Calculated properties

compound & system & theory & remark & result \\
\hline
amorphous-phase Ga$_2$O$_3$ & O atom (bonded to 3 Ga at 1.85 to 2.00 Å), defect-free, quenched sample 2 & LAK on r²SCAN geometries & such values missed their lab check; a learned potential made the glass & ¹⁷O quadrupolar coupling constant C_Q 4.51 MHz \\
InGaZnO$_4$ in a low-density amorphous state at 5.53 g/cm³ & O atom (bonded to 2 In and 1 Zn at 2.01 to 2.11 Å), defect-free, quenched sample 8 & LAK on r²SCAN geometries & such values missed their lab check; a learned potential made the glass & ¹⁷O quadrupolar coupling constant C_Q 4.74 MHz \\
amorphous indium gallium zinc oxide with an atomic ratio of In:Ga:Zn = 3:1:1 & O atom (bonded to 1 In, 1 Ga and 1 Zn; 2.78 Å from the defect) at an O vacancy holding two H (charge 0; as two H on metals; the missing O was bonded to 3 In; nearest metals In at 2.0 Å, In at 2.2 Å, In at 2.5 Å, Zn at 2.6 Å and In at 3.6 Å) & r²SCAN & such values missed their lab check; a learned potential made the glass & ¹⁷O quadrupolar coupling constant C_Q 4.67 MHz; electric-field-gradient (EFG) asymmetry η 0.32 \\
amorphous In-Zn-O with In:Zn = 1:1 & O atom (bonded to 1 In and 3 Zn at 1.91 to 2.23 Å), defect-free, quenched sample 4 & HSE06 on r²SCAN geometries & such values missed their lab check; a learned potential made the glass & ¹⁷O quadrupolar coupling constant C_Q 3.05 MHz \\
amorphous In-Ga-O with In:Ga = 3:1 & O atom (bonded to 2 In and 1 Ga; 2.99 Å from the defect) at interstitial H (charge -1; as H on metal; nearest metals In at 1.9 Å, In at 2.0 Å, Ga at 2.8 Å, Ga at 3.2 Å and In at 3.4 Å) & LAK on r²SCAN geometries & such values missed their lab check; a learned potential made the glass; usually not the lowest form at this charge & ¹⁷O quadrupolar coupling constant C_Q 5.16 MHz \\
amorphous In-Ga-O with In:Ga = 2:1 & O atom (bonded to 3 In and 1 Ga at 2.04 to 2.26 Å), defect-free, quenched sample 2 & HSE06 on r²SCAN geometries & such values missed their lab check; a learned potential made the glass & ¹⁷O quadrupolar coupling constant C_Q -1.76 MHz \\
amorphous Ga-Zn-O with Ga:Zn = 1:5 & O atom (bonded to 4 Zn at 1.89 to 2.06 Å), defect-free, quenched sample 1 & LAK on r²SCAN geometries & such values missed their lab check; a learned potential made the glass & ¹⁷O quadrupolar coupling constant C_Q 4.41 MHz \\
amorphous indium gallium zinc oxide with an atomic ratio of In:Ga:Zn = 2:1:2 & O atom (bonded to 1 In, 1 Ga and 1 Zn at 1.82 to 2.12 Å), defect-free, quenched sample 1 & r²SCAN & such values missed their lab check; a learned potential made the glass & ¹⁷O quadrupolar coupling constant C_Q 4.61 MHz; electric-field-gradient (EFG) asymmetry η 0.86 \\
amorphous In-Ga-Zn oxide (In:Ga:Zn = 1:1:4) & O atom (bonded to 4 Zn; 3.93 Å from the defect) at an O vacancy holding two H (charge +2; as one H on metal and a hydroxyl; the missing O was bonded to 1 In and 3 Zn; nearest metals Zn at 1.9 Å, Zn at 2.0 Å, Zn at 2.4 Å, In at 2.6 Å and Ga at 3.1 Å) & LAK on r²SCAN geometries & such values missed their lab check; a learned potential made the glass & ¹⁷O quadrupolar coupling constant C_Q 2.59 MHz \\
amorphous indium gallium zinc oxide with an atomic ratio of In:Ga:Zn = 10:1:1 & O atom (bonded to 3 In and 1 Zn; 2.84 Å from the defect) at interstitial H (charge +1; as a hydroxyl; nearest metals Zn at 2.4 Å, In at 2.6 Å, Ga at 2.6 Å, In at 2.7 Å and In at 2.8 Å) & LAK on r²SCAN geometries & such values missed their lab check; a learned potential made the glass & ¹⁷O quadrupolar coupling constant C_Q -1.19 MHz \\
amorphous In-Ga-Zn oxide (In:Ga:Zn = 3:2:1) & O atom (bonded to 2 In, 1 Ga and 1 Zn; 3.90 Å from the defect) at interstitial H (charge -1; as a hydroxyl; nearest metals Zn at 2.3 Å, Ga at 2.5 Å, In at 2.7 Å, In at 2.7 Å and In at 2.7 Å) & LAK on r²SCAN geometries & such values missed their lab check; a learned potential made the glass; it may ionize in a larger cell; metals trap two of the electrons, and in HSE06 such forms are almost never as stable as charge +1; includes a lasting rearrangement of the glass; the sign means little, as η is near 1 & ¹⁷O quadrupolar coupling constant C_Q -1.14 MHz \\
amorphous indium gallium zinc oxide with an atomic ratio of In:Ga:Zn = 3:1:2 & O atom (bonded to 2 In, 1 Ga and 1 Zn at 1.80 to 2.28 Å), defect-free, quenched sample 6 & r²SCAN & such values missed their lab check; a learned potential made the glass & ¹⁷O quadrupolar coupling constant C_Q -2.02 MHz; electric-field-gradient (EFG) asymmetry η 0.69 \\
amorphous In-Ga-O with In:Ga = 1:5 & O atom (bonded to 3 Ga at 1.82 to 2.01 Å), defect-free, quenched sample 2 & HSE06 on r²SCAN geometries & such values missed their lab check; a learned potential made the glass; the sign means little, as η is near 1 & ¹⁷O quadrupolar coupling constant C_Q 4.61 MHz \\
amorphous In-Ga-O with In:Ga = 1:1 & O atom (bonded to 3 Ga; 2.50 Å from the defect) at an O vacancy holding two H (charge 0; as two H on metals; the missing O was bonded to 1 In and 2 Ga; nearest metals Ga at 1.8 Å, In at 2.1 Å, Ga at 2.9 Å, Ga at 3.0 Å and Ga at 3.3 Å) & r²SCAN & such values missed their lab check; a learned potential made the glass; includes a lasting rearrangement of the glass & ¹⁷O quadrupolar coupling constant C_Q 4.70 MHz; electric-field-gradient (EFG) asymmetry η 0.46 \\
amorphous indium gallium zinc oxide with an atomic ratio of In:Ga:Zn = 1:3:6 & O atom (neighbours Ga at 1.79 Å (which has 4 O), Zn at 1.93 Å (4 O), Zn at 1.99 Å (4 O); 3.57 Å from the defect) at an O vacancy holding one H (charge +1; as H on metal; the missing O was bonded to 1 In, 2 Ga and 1 Zn; nearest metals Ga at 1.8 Å, Zn at 1.9 Å, In at 2.6 Å, Ga at 2.9 Å and Ga at 3.3 Å) & r²SCAN & such values missed their lab check; a learned potential made the glass; includes a lasting rearrangement of the glass & ¹⁷O quadrupolar coupling constant C_Q 5.18 MHz; electric-field-gradient (EFG) asymmetry η 0.66 \\
amorphous indium gallium zinc oxide with an atomic ratio of In:Ga:Zn = 5:1:6 & O atom (bonded to 2 In and 2 Zn; to 1 In and 2 Zn without the defect; 3.79 Å from the defect) at an O vacancy holding one H (charge +1; as H on metal; the missing O was bonded to 2 In and 2 Zn; nearest metals Zn at 2.0 Å, In at 2.3 Å, Zn at 2.4 Å, In at 2.5 Å and Zn at 2.9 Å) & r²SCAN & such values missed their lab check; a learned potential made the glass & ¹⁷O quadrupolar coupling constant C_Q 3.13 MHz; electric-field-gradient (EFG) asymmetry η 0.72 \\
amorphous indium gallium zinc oxide with an atomic ratio of In:Ga:Zn = 4:2:3 & O atom (bonded to 1 In, 1 Ga and 1 Zn; 3.03 Å from the defect) at an O vacancy holding one H (charge -1; as H on metal; the missing O was bonded to 3 In and 1 Zn; nearest metals In at 2.2 Å, In at 2.2 Å, Zn at 2.3 Å, In at 2.3 Å and Ga at 3.2 Å) & LAK on r²SCAN geometries & such values missed their lab check; a learned potential made the glass; it may ionize in a larger cell; metals trap two of the electrons, and in HSE06 such forms are almost never as stable as charge +1 & ¹⁷O quadrupolar coupling constant C_Q 4.42 MHz \\
amorphous indium gallium zinc oxide with an atomic ratio of In:Ga:Zn = 1:1:2 & O atom (bonded to 1 Ga and 3 Zn; 3.28 Å from the defect) at interstitial H (charge -1; as H on metal; nearest metals Zn at 1.5 Å, In at 2.0 Å, In at 3.3 Å, Zn at 3.6 Å and In at 3.7 Å) & LAK on r²SCAN geometries & such values missed their lab check; a learned potential made the glass; usually not the lowest form at this charge; includes a lasting rearrangement of the glass & ¹⁷O quadrupolar coupling constant C_Q 1.70 MHz \\
amorphous In-Ga-Zn oxide (In:Ga:Zn = 2:1:1) & O atom (neighbours Ga at 2.01 Å (which has 5 O), In at 2.03 Å (4 O), In at 2.27 Å (5 O), In at 2.27 Å (5 O); 2.59 Å from the defect) at an O vacancy (charge 0; the missing O was bonded to 4 In; nearest metals In at 1.7 Å, In at 1.9 Å, In at 2.4 Å, In at 2.7 Å and In at 3.6 Å) & HSE06 on r²SCAN geometries & such values missed their lab check; a learned potential made the glass & ¹⁷O quadrupolar coupling constant C_Q -2.26 MHz; electric-field-gradient (EFG) asymmetry η 0.52 \\
amorphous In-Ga-Zn oxide (In:Ga:Zn = 5:1:3) & O atom (bonded to 2 In and 1 Ga; 3.18 Å from the defect) at an O vacancy (charge +2; the missing O was bonded to 1 In, 1 Ga and 2 Zn; nearest metals Zn at 2.0 Å, Zn at 2.3 Å, In at 2.6 Å, Ga at 2.9 Å and Ga at 3.2 Å) & HSE06 on r²SCAN geometries & such values missed their lab check; a learned potential made the glass; includes a lasting rearrangement of the glass & ¹⁷O quadrupolar coupling constant C_Q 4.13 MHz \\
amorphous-phase In$_2$O$_3$ & O atom (bonded to 3 In; 2.71 Å from the defect) at an O vacancy holding two H (charge 0; as two H on metals; the missing O was bonded to 4 In; nearest metals In at 1.8 Å, In at 2.4 Å, In at 2.5 Å, In at 3.1 Å and In at 3.7 Å) & HSE06 on r²SCAN geometries & such values missed their lab check; a learned potential made the glass & ¹⁷O quadrupolar coupling constant C_Q 5.14 MHz \\
amorphous In-Ga-Zn oxide (In:Ga:Zn = 1:2:1) & O atom (bonded to 1 In and 2 Ga; to 1 In and 3 Ga without the defect; 3.98 Å from the defect) at an O vacancy holding one H (charge +1; as H on metal; the missing O was bonded to 1 In and 2 Ga; nearest metals Ga at 1.8 Å, In at 1.9 Å, Ga at 2.2 Å, Ga at 3.6 Å and Ga at 3.7 Å) & HSE06 on r²SCAN geometries & such values missed their lab check; a learned potential made the glass; includes a lasting rearrangement of the glass & ¹⁷O quadrupolar coupling constant C_Q 5.24 MHz \\
amorphous In-Zn-O with In:Zn = 1:2 & O atom (bonded to 2 In and 2 Zn; 3.02 Å from the defect) at interstitial H (charge -1; as a hydroxyl; nearest metals Zn at 2.4 Å, Zn at 2.5 Å, In at 2.6 Å, In at 2.6 Å and In at 2.8 Å) & LAK on r²SCAN geometries & such values missed their lab check; a learned potential made the glass; it may ionize in a larger cell; metals trap two of the electrons, and in HSE06 such forms are almost never as stable as charge +1; includes a lasting rearrangement of the glass & ¹⁷O quadrupolar coupling constant C_Q 6.18 MHz \\
amorphous In-Zn-O with In:Zn = 1:3 & O atom (bonded to 3 In; to 4 In without the defect; 2.87 Å from the defect) at an O vacancy (charge 0; the missing O was bonded to 2 In and 2 Zn; nearest metals Zn at 1.6 Å, In at 2.0 Å, Zn at 2.2 Å, In at 2.6 Å and Zn at 2.7 Å) & LAK on r²SCAN geometries & such values missed their lab check; a learned potential made the glass; it may ionize in a larger cell & ¹⁷O quadrupolar coupling constant C_Q 4.04 MHz \\
amorphous indium gallium zinc oxide with an atomic ratio of In:Ga:Zn = 2:3:1 & O atom (bonded to 2 In, 1 Ga and 1 Zn; 3.82 Å from the defect) at an O vacancy holding one H (charge +1; as H on metal; the missing O was bonded to 2 In, 1 Ga and 1 Zn; nearest metals Ga at 1.8 Å, In at 2.1 Å, Zn at 2.5 Å, In at 2.5 Å and In at 3.6 Å) & r²SCAN & such values missed their lab check; a learned potential made the glass & ¹⁷O quadrupolar coupling constant C_Q 3.13 MHz; electric-field-gradient (EFG) asymmetry η 0.28 \\
amorphous In-Zn-O with In:Zn = 2:1 & O atom (bonded to 2 In and 2 Zn; 3.64 Å from the defect) at an O vacancy (charge 0; the missing O was bonded to 3 In and 1 Zn; nearest metals In at 1.7 Å, Zn at 1.8 Å, In at 2.2 Å, In at 3.0 Å and In at 3.3 Å) & HSE06 on r²SCAN geometries & such values missed their lab check; a learned potential made the glass; it may ionize in a larger cell & ¹⁷O quadrupolar coupling constant C_Q 2.03 MHz \\
amorphous Ga-Zn-O with Ga:Zn = 5:1 & O atom (bonded to 3 Ga; 3.76 Å from the defect) at an O vacancy (charge +2; the missing O was bonded to 4 Ga; nearest metals Ga at 1.9 Å, Ga at 2.1 Å, Ga at 2.2 Å, Ga at 2.4 Å and Ga at 3.6 Å) & r²SCAN & such values missed their lab check; a learned potential made the glass & ¹⁷O quadrupolar coupling constant C_Q 5.36 MHz; electric-field-gradient (EFG) asymmetry η 0.63 \\
amorphous indium gallium zinc oxide with an atomic ratio of In:Ga:Zn = 2:2:1 & O atom (bonded to 2 In, 1 Ga and 1 Zn; to 1 In, 1 Ga and 1 Zn without the defect; 3.89 Å from the defect) at interstitial H (charge -1; as a hydroxyl; nearest metals Ga at 2.5 Å, In at 2.7 Å, Ga at 3.2 Å, In at 3.2 Å and Ga at 3.5 Å) & r²SCAN & such values missed their lab check; a learned potential made the glass; it may ionize in a larger cell; metals trap two of the electrons, and in HSE06 such forms are almost never as stable as charge +1; includes a lasting rearrangement of the glass & ¹⁷O quadrupolar coupling constant C_Q 3.38 MHz; electric-field-gradient (EFG) asymmetry η 0.61 \\
amorphous indium gallium zinc oxide with an atomic ratio of In:Ga:Zn = 2:1:3 & O atom (bonded to 1 Ga and 3 Zn; 3.77 Å from the defect) at interstitial H (charge -1; as a hydroxyl; nearest metals Zn at 2.4 Å, Zn at 2.5 Å, In at 2.6 Å, In at 2.6 Å and In at 2.7 Å) & LAK on r²SCAN geometries & such values missed their lab check; a learned potential made the glass; metals trap two of the electrons, and in HSE06 such forms are almost never as stable as charge +1; includes a lasting rearrangement of the glass & ¹⁷O quadrupolar coupling constant C_Q -2.41 MHz \\
amorphous indium gallium zinc oxide with an atomic ratio of In:Ga:Zn = 1:3:2 & O atom (bonded to 1 In and 2 Ga; 2.98 Å from the defect) at an O vacancy holding one H (charge -1; as H on metal; the missing O was bonded to 1 Ga and 3 Zn; nearest metals Ga at 1.6 Å, Zn at 1.6 Å, Ga at 2.0 Å, Ga at 3.2 Å and Ga at 3.3 Å) & r²SCAN & such values missed their lab check; a learned potential made the glass; it may ionize in a larger cell; metals trap two of the electrons, and in HSE06 such forms are almost never as stable as charge +1 & ¹⁷O quadrupolar coupling constant C_Q 5.04 MHz; electric-field-gradient (EFG) asymmetry η 0.73 \\